compound  space group  case  functional  remark  substitution energy [eV]
Ga1 Sb3 Sr3  P2₁/c, #14  point defect Cd_Ga (site 1 of 2), 1 of 8 replaced  GGA-PBEsol  doubtful  0.26
zinc-blende GaSb  F-43m  C substituting for Ga, 1 in 16  r2SCAN+rVV10  -  4.25